Calculated properties

Compound; Symmetry; Case; Functional; Result
LaTa₆Sn₆; P6/mmm; neutral Ta vacancy, supercell size: 26 atoms; r2SCAN+SOC; electronic density of states near the Fermi level (within about 0.4 eV) 0.460 states/eV per atom
Ir2Co5; R-3m; Rh substituting for Co (site 2 of 3), 20% Rh; DFT (PBEsol); "electronic density of states near the Fermi level (within about 0.4 eV) 1.358 states/eV per atom; spin polarization ratio near the Fermi energy -17.88 %; total spin moment m_s of the cell 6.985 μ_B; maximum spin magnetic moment on a single atom 1.667 μ_B"